Calculated properties

According to ωB97X-D3(BJ), the gas-phase reaction Ru(cyclo[CHCHCHCHN])(EtCp) + Si(OH)3(Si(OH)3) → Ru(Si(OH)3)(EtCp) + Si(OH)3(cyclo[NCHCHCHCH]) (second reactant: a molecular model of an oxygen vacancy, which is an Si-Si bond; surface modeled: silica) has a reacting Ru-N bond length in reactant 1 of 2.18 Å, a Mayer bond order of the reacting Ru-N bond in the first reactant of 0.42, a q(Ru) (Hirshfeld, reactant 1) of 0.31 e, a d(Si–Si) of the reacting bond in the second reactant of 2.32 Å, a Mayer bond order (MBO) of the second reactant's reacting Si–Si bond of 0.88 and a Hirshfeld charge of the reacting Si atom in the second reactant of 0.42 e.